DFT results

formula; space group; theory; bulk modulus [GPa]
SrMg2Ni9; R-3m; r2SCAN; 130
monoclinic CaCF; C2/m; r2SCAN; 68
tetragonal CuPd7P2; I4/mmm; r2SCAN; 173
Pt7Al; Fm-3m; r2SCAN; 258
monoclinic MoFeLaCaO6; Pc; r2SCAN+U; 179
Ca5Pt2Sb; I4/mcm; r2SCAN; 43
rhombohedral YBaTe2; R-3m; r2SCAN+rVV10; 48
tetragonal Co2TaB2; I4/mmm; r2SCAN; 316